{"compound": "gaseous CdC13H31NP2Se2 in the saturated vapor over solid Cd2(C12H28NP2Se2)2(Me)2 (C12H28NP2Se2 has SMILES CC(C)P(=[Se])(N=P([Se-])(C(C)C)C(C)C)C(C)C)", "system": "molecular crystal, space group P-1, 1 formula unit per primitive cell", "method": "PBE0-D4//rev-vdW-DF2", "remark": "the same calculation in rev-vdW-DF2 missed its lab check on differences between like compounds; melting and decomposition are ignored; this method overstates metal-organics' vapor pressures, on average over tenfold", "mole fraction at T(P_vap = 1 Torr)": 1}
{"compound": "gaseous MgC17H33NO3 in the saturated vapor over solid Mg2(thd)2(dmamp)2", "system": "molecular crystal, space group P-1, 1 formula unit per primitive cell", "method": "r²SCAN+rVV10//rev-vdW-DF2", "remark": "the same calculation in rev-vdW-DF2 missed its lab check on differences between like compounds; melting and decomposition are ignored; a very soft mode may overstate the entropy and pressure", "mole fraction at T(P_vap = 1 Torr)": 2.3e-07}
{"compound": "gaseous Hf2(C6H15NSi)2(NMe2)4 in the saturated vapor over solid Hf2(C6H15NSi)2(NMe2)4 (C6H15NSi has SMILES CC[Si]([N-2])(CC)CC)", "system": "molecular crystal, space group P21/c, 2 formula units per primitive cell, hypothetical packing copied from the Ti analogue", "method": "PBE0-D4//rev-vdW-DF2", "remark": "the same calculation in rev-vdW-DF2 missed its lab check on differences between like compounds; melting and decomposition are ignored; this method overstates metal-organics' vapor pressures, on average over tenfold", "mole fraction at T(P_vap = 1 Torr)": 1}
{"compound": "gaseous KC3H9OSi in the saturated vapor over solid K4(OSiMe3)4", "system": "molecular crystal, space group F-43c, 2 formula units per primitive cell", "method": "r²SCAN+rVV10//rev-vdW-DF2", "remark": "the same calculation in rev-vdW-DF2 missed its lab check on differences between like compounds; melting and decomposition are ignored", "mole fraction at T(P_vap = 1 Torr)": 9.9e-07}
{"compound": "gaseous PbC9H25NOSi2 in the saturated vapor over solid Pb2(hmds)2(OiPr)2", "system": "molecular crystal, space group P-1, 1 formula unit per primitive cell", "method": "r²SCAN+rVV10//rev-vdW-DF2", "remark": "the same calculation in rev-vdW-DF2 missed its lab check on differences between like compounds; melting and decomposition are ignored", "mole fraction at T(P_vap = 1 Torr)": 0.015}
{"compound": "gaseous TiC8Cl3H17N2 in the saturated vapor over solid Ti2(iPr-amd)2Cl6", "system": "molecular crystal, space group P21/c, 2 formula units per primitive cell", "method": "PBE0-D4//rev-vdW-DF2", "remark": "the same calculation in rev-vdW-DF2 missed its lab check on differences between like compounds; melting and decomposition are ignored; this method overstates metal-organics' vapor pressures, on average over tenfold", "mole fraction at T(P_vap = 1 Torr)": 1}
{"compound": "gaseous Fe2(C4H14NSi2)4 in the saturated vapor over solid Fe2(C4H14NSi2)4 (C4H14NSi2 has SMILES C[SiH](C)[N-][SiH](C)C)", "system": "molecular crystal, space group P-1, 1 formula unit per primitive cell", "method": "r²SCAN-D4//rev-vdW-DF2", "remark": "the same calculation in rev-vdW-DF2 missed its lab check on differences between like compounds; melting and decomposition are ignored; this method overstates metal-organics' vapor pressures, on average over tenfold; the crystal's bond lengths may be wrong, to judge by measurements", "mole fraction at T(P_vap = 1 Torr)": 0.94}
{"compound": "gaseous Hg2I4 in the saturated vapor over solid HgI2", "system": "layered structure, space group P42/nmc, 2 formula units per primitive cell", "method": "rev-vdW-DF2", "remark": "this method missed its lab check on differences between like compounds; melting and decomposition are ignored; the volume may be wrong, to judge by measurements; this functional's sublimation energies depend on the pseudopotentials", "mole fraction at T(P_vap = 1 Torr)": 2.3e-05}
{"compound": "gaseous CuC14H25N2O in the saturated vapor over solid Cu2(C14H25N2O)2 (C14H25N2O has SMILES COC(=NC1CCCCC1)[N-]C1CCCCC1)", "system": "molecular crystal, space group P21/c, 2 formula units per primitive cell", "method": "r²SCAN-D4//rev-vdW-DF2", "remark": "the same calculation in rev-vdW-DF2 missed its lab check on differences between like compounds; melting and decomposition are ignored; this method overstates metal-organics' vapor pressures, on average over tenfold; a very soft mode may overstate the entropy and pressure", "mole fraction at T(P_vap = 1 Torr)": 1.1e-20}